DFT results

With DFT-r2SCAN, we obtain for ZrO$_{2}$, tetragonal, S.G. P42/nmc, 6.25% of cation sites occupied by Si (Zr$_{30}$Si$_{2}$O$_{64}$ SQS supercell, one configuration, matched to the polar phase's (001) plane at +2% biaxial strain, own lowest-energy orientation) (remark: the same calculation in r2SCAN+rVV10 missed its lab check; the tetragonal cell is distorted, and is tetragonal only on average) an energy relative to the monoclinic film of 30.1 meV per formula unit.